{"formula": "Mn2RhSe4", "sg": "C2/m, No. 12", "case": "spins parallel", "xc": "HSE", "maximum local spin moment [μ_B]": 4.067}
{"formula": "OsHBr2Cl4", "sg": "C2/m", "case": "-2% biaxial strain in the (100) plane", "xc": "r²SCAN+D3(BJ)", "maximum local spin moment [μ_B]": 1.993, "energy difference ΔE with respect to the unstrained lattice [meV/atom]": 2.547, "⟨σ∥⟩ (tension positive) [GPa]": -0.765}